First-principles data

DFT-r2SCAN gives a CaMgGa2(110) slab (Fm-3m) (slab thickness = 7.3 Å) a mean distance to the nearest neighbour of 2.916 Å, a distance between the film's outermost nuclei of 5.539 Å and a shortest distance between two atoms of 2.790 Å.
DFT (LDA) gives Nb2Sn4S6Se5Cl (P3m1) (far pair) (remark: doubtful: the average over energy may be far from the value at the Fermi level itself, and can even change the other way) a density of states within about 0.4 eV of the Fermi level of 0.198 states/eV per atom.
DFT (LDA) gives BaSrMg2Ag2 (Fmm2) a density of states within about 0.4 eV of the Fermi level of 0.633 states/eV per atom.
PET-OMAD-S (machine-learned potential) gives a GaAlBAs3(010) slab (Cm) (slab thickness = 7.5 Å) a surface energy of 0.7 J/m2.
DFT-PBEsol gives a (001) film of MgV5Ru6 (about 13 Å thick ({110} on the underlying cubic axes), with Fe for the outermost Ru) (remark: doubtful) a net magnetic moment of 0.1 μB/atom.
DFT (LDA) gives Zr_i× in Zr2N2O (I4/mmm) (25-atom supercell, referenced to the pure elements) (remark: doubtful: it includes the strain energy of another functional's geometry) a formation energy of 1.2 eV.
r2SCAN+rVV10 gives a 2D slab of Ta2WMoO11 (R3m) (1-layer-thick film) a formation energy of -2.5 eV/atom.
DFT-r2SCAN gives H_i× in V2Pd (Fd-3m) (24-atom simulation cell) a density of states within about 0.4 eV of the Fermi level of 0.864 states/eV per atom.